[r²SCAN] Sc4AgAl3 (I4/mmm): average DOS within approximately ±0.2 eV of the Fermi level = 0.607 states/eV per atom